Computed values

DFT-r2SCAN gives the CaAu₃Sn₃ (010) surface [P2₁/m] (9.4 Å film) an average nearest-neighbor distance of 2.786 Å, a film thickness (nucleus to nucleus) of 7.441 Å and a smallest interatomic separation of 2.711 Å. DFT-PBEsol gives a (001) surface slab of CeSbTe (about 9 Å thick, with S for the outermost Te) an average nearest-neighbor distance of 3.087 Å, a thickness d from the bottommost to the topmost atom of 6.132 Å and a shortest interatomic distance between a substituted site and the remainder of the film of 3.105 Å. DFT-r2SCAN predicts that the (100) surface of Ag2CuSbTe4 [I-42m] (15.5 Å film) has an average nearest-neighbor distance of 2.662 Å, a film thickness (nucleus to nucleus) of 15.64 Å and a smallest interatomic separation of 2.560 Å. DFT-HSE06 predicts that the ZnTiN₂ (010) surface [Pna2₁] (6.5 Å film) has an average nearest-neighbor distance of 1.882 Å, a film thickness (nucleus to nucleus) of 4.892 Å and a smallest interatomic separation of 1.761 Å. DFT-HSE06 gives the ordered Cd₀.₈Hg₀.₂S₀.₈Se₀.₂ (010) surface [Imm2] (6.3 Å film) an average nearest-neighbor distance of 2.505 Å, a film thickness (nucleus to nucleus) of 4.653 Å and a smallest interatomic separation of 2.464 Å. r²SCAN+D3(BJ) gives a 2D sheet of TiCl₃ [C2/c] (1 layer) an average nearest-neighbor distance of 2.384 Å, a thickness d from the bottommost to the topmost atom of 2.799 Å, a lattice constant a of 6.109 Å and a cell length b of 10.89 Å. DFT-HSE06 predicts that the K₅AuI₄ (110) surface [I4/mmm] (13.9 Å film) has an average nearest-neighbor distance of 3.492 Å, a film thickness (nucleus to nucleus) of 10.79 Å and a smallest interatomic separation of 3.390 Å. DFT-r2SCAN gives the Pb₃CdTe₄ (112̄0) surface [R3̄m] (9.0 Å film) an average nearest-neighbor distance of 2.974 Å, a film thickness (nucleus to nucleus) of 7.537 Å and a smallest interatomic separation of 2.834 Å. DFT-r2SCAN gives the (11-20) surface of TaTi2SiC4 [P3m1] (4.9 Å film) an average nearest-neighbor distance of 1.921 Å, a film thickness (nucleus to nucleus) of 3.458 Å and a smallest interatomic separation of 1.787 Å. r²SCAN+D3(BJ) gives a 2D sheet of Bi₃Se₄ [R3̄m] (2 layers) an average nearest-neighbor distance of 2.900 Å, a thickness d from the bottommost to the topmost atom of 22.69 Å and a mean interlayer distance of 12.71 Å. DFT-r2SCAN gives the Hf₃Zr₂C₂N₃ (110) surface [I4mm] (6.8 Å film) an average nearest-neighbor distance of 2.233 Å, a film thickness (nucleus to nucleus) of 4.701 Å and a smallest interatomic separation of 2.147 Å. DFT-HSE06 gives the ordered In₀.₅Ga₀.₅BAs₂ (010) surface [P1] (7.4 Å film) an average nearest-neighbor distance of 2.180 Å, a film thickness (nucleus to nucleus) of 6.269 Å and a smallest interatomic separation of 2.010 Å. DFT-r2SCAN predicts that the La₃Pd₂CuAl₃ (101̄0) surface [P6̄2m] (18.8 Å film) has an average nearest-neighbor distance of 2.805 Å, a film thickness (nucleus to nucleus) of 17.79 Å and a smallest interatomic separation of 2.621 Å. DFT-PBEsol predicts that the (100) surface of KNaGdTaO5 [P4/nmm] (8.5 Å film) has an average nearest-neighbor distance of 2.075 Å, a film thickness (nucleus to nucleus) of 9.614 Å and a smallest interatomic separation of 1.806 Å. DFT-r2SCAN predicts that the La₄HfAs₅ (100) surface [I4] (9.4 Å film) has an average nearest-neighbor distance of 2.806 Å, a film thickness (nucleus to nucleus) of 8.799 Å and a smallest interatomic separation of 2.585 Å. DFT-r2SCAN predicts that the Sc₂Hf₂N₃ (001) surface [C2/m] (10.8 Å film) has an average nearest-neighbor distance of 2.189 Å, a film thickness (nucleus to nucleus) of 9.304 Å and a smallest interatomic separation of 2.175 Å.